Computed values

Task: estimate the r²SCAN+rVV10 result for Sb2Te3 (R-3m, No. 166) (tetradymite structure, sheared along [1-100] on (0001), remaining stresses zero).
Answer: shortest Sb-Te distance (among the unstrained crystal's neighbours, at the highest stress) 3 Å and longest Sb-Te distance (among the unstrained crystal's neighbours, at the highest stress) 3.17 Å